Calculated properties

Q: What does r2SCAN+SOC give for electrons in BaLaAuSe2S (Cmcm)?
A: The (PF/τ)_max (300 K) is 8.1 ×10¹⁰ W/(m K² s), the (PF/τ)_max (600 K) is 20 ×10¹⁰ W/(m K² s) and the (PF/τ)_max (900 K) is 33 ×10¹⁰ W/(m K² s).